compound	space group	system	method	remark	result	expt.
Zn2Pt2Ba(100) surface	I4/mmm, no. 139	film 6.5 angstroms in thickness	HSE	-	calculated VBM–CBM gap 0.0 eV	-
AlWV(11-20) surface	P3m1, no. 156	film 8.7 angstroms in thickness	vdW-DF-C09	-	average DOS within approximately ±0.2 eV of the Fermi level 0.946 states/eV per atom	-
Hf3Si2(100) surface	P4/mbm, no. 127	film 14.0 angstroms in thickness	SevenNet-0 (machine-learned potential)	-	surface energy σ 2.4 J/m^2	-
GaIn4P5(100) surface	I-4, no. 82	film 18.3 angstroms in thickness	optPBE-vdW	doubtful: it includes the strain energy of another functional's geometry	surface energy σ 0.9 J/m^2	-
Sc12InAl3	P4/mmm	-	GAM	-	average DOS within approximately ±0.4 eV of the Fermi level 1.353 states/eV per atom	-
Zr2SbP	P63/mmc, no. 194	point defect Sc_Zr, 1/16 substitution	LAK	doubtful: it includes the strain energy of another functional's geometry	substitution energy 0.0 eV	-
TiCs2P2	Ibam, no. 72	neutral point defect H_i, 30 atoms per supercell	DFT-LDA	-	M_tot per cell 1 Bohr magnetons; maximum atom-resolved spin moment 0.531 Bohr magnetons	-
V2HfP	Cmcm, no. 63	neutral point defect Va_V, 24 atoms per supercell	DFT-LDA	-	average DOS within approximately ±0.4 eV of the Fermi level 0.791 states/eV per atom	-
CaSrGeO4	Cmcm, no. 63	-	GGA-PBEsol	doubtful: it relaxed to a cell whose proportions differ from the given one's by over 8%	hole effective mass (harmonic mean over directions) 1.261 m_e; enthalpy of mixing ΔH_mix from the I4/mmm end members Ca2GeO4 and Sr2GeO4 13.40 meV atom⁻¹	-
Hf3S4Te2	C2/m, no. 12	point defect Nb_Hf (5-fold site), 1/9 substitution	rev-vdW-DF2	-	substitution energy 2.2 eV	-
NiPd4Fe4(100) surface	I4/mmm, no. 139	film 8.0 angstroms in thickness	HSEsol	doubtful: the cells may be in different spin or electronic states, so their differences needn't come from the stated change	average DOS within approximately ±0.2 eV of the Fermi level 0.342 states/eV per atom; spin polarization P close to the Fermi level -40.14 %	-
Ga(010) surface	Cmcm, no. 63	film 4.0 angstroms in thickness	HSE	-	calculated VBM–CBM gap 0.0 eV	bulk Ga (phase not stated): band gap = 0 eV (a metal, no gap)
NbTaHf(11-20) surface	P3m1, no. 156	film 11.7 angstroms in thickness	GGA-PBEsol	-	workfunction 4.6 eV	-
InAgAu(110) surface	I4mm, no. 107	film 4.5 angstroms in thickness	OFR2	-	calculated VBM–CBM gap 0.0 eV	-
Cd2Zn4S2Te3Se	C2	-	HSE	-	mean Te–neighbor distance (4 nearest neighbors) 2.739 angstrom; mean Se–neighbor distance (4 nearest neighbors) 2.608 angstrom	-
ZrGeO4	I41/a	Zn substituting for Ge, 1 in 4	PBEsol+SOC	-	M_tot per cell 1.999 Bohr magnetons; maximum atom-resolved spin moment 0.249 Bohr magnetons; maximum absolute local orbital moment 0.016 Bohr magnetons	-
kotulskite (PdTe)	-	point defect Bi_Pd, x_Bi = 4.17%	HSE	doubtful	average DOS within approximately ±0.4 eV of the Fermi level 0.389 states/eV per atom	-
Ge3S2I2	C2/m	sheet, 1 layer	HSE	doubtful: it includes the strain energy of another functional's geometry	formation enthalpy -0.2 eV atom⁻¹	-
Al8Cu2MoNb	P312, no. 149	neutral point defect Vac_Al (next to 6 Al, 3 Cu and 3 Nb), 36-atom simulation cell, with respect to the elemental phases	PET-MAD-S 1.6 (machine-learned potential)	-	formation energy 1.3 eV	-
TaTi2Si6(001) surface	C222, no. 21	film 6.5 angstroms in thickness	HSE	doubtful: it includes the strain energy of another functional's geometry	surface energy σ 2.3 J/m^2	-
Al5PAsSb3(010) surface	Imm2, no. 44	film 6.3 angstroms in thickness	HSE12	doubtful: it includes the strain energy of another functional's geometry	surface energy σ 0.8 J/m^2	-
Bi2InSbSTe5	Pm	-	r2SCAN+D3(BJ)	-	mean Sb–neighbor distance (6 nearest neighbors) 3.078 angstrom; mean In–neighbor distance (6 nearest neighbors) 2.929 angstrom	-
SnNi2La2(100) surface	P4/mbm, no. 127	film 7.5 angstroms in thickness	GGA-PBEsol	-	surface energy σ 1.2 J/m^2	-
InAl5P6	C222	S substituting for P (next to 3 Al and 1 In), 1 in 12	r²SCAN	-	a 5.544 angstrom; b 16.46 angstrom; unit-cell parameter c 5.560 angstrom; ⟨d⟩ from the doped site to its 4 NNs 2.483 angstrom; ΔV_atom/V_atom -0.507 %	-
TiZr2Mg	P4/mmm, no. 123	neutral point defect Zr_Ti, 36 atoms per supercell	HSE	-	average DOS within approximately ±0.4 eV of the Fermi level 0.656 states/eV per atom	-
YLiS2(001) surface	I41/amd, no. 141	film 11.0 angstroms in thickness	r2SCAN+rVV10	-	surface energy σ 0.7 J/m^2	-
alpha-CaF2	-	point defect Cd_Ca, 1/16 substitution	HSE12	-	calculated largest eigenvalue gap in the neighborhood of the Fermi level 9.052 eV; calculated ε(lowest unoccupied) − ε(highest occupied) 9.052 eV	undoped CaF2 (Fm-3m): band gap = 11.8 eV
PtSbAs	P213, no. 198	-	rMS-RPBEl	-	calculated VBM–CBM gap 0.0 eV	-
Hf6GeAs2	P31m, no. 157	-	mBEEF	-	average DOS within approximately ±0.4 eV of the Fermi level 0.447 states/eV per atom	-
SnZnAg2S3Te	P1, no. 1	point defect Cl_Te, 1/5 substitution	r²SCAN	-	substitution energy -0.8 eV	-
SnZnBa2(110) surface	Fm-3m, no. 225	film 11.6 angstroms in thickness	GGA-PBEsol	-	workfunction 2.6 eV	-
AgPd5	C2/m, no. 12	-	GGA-PBEsol	-	Debye temperature Θ_D from the average sound velocity 285.7 K	-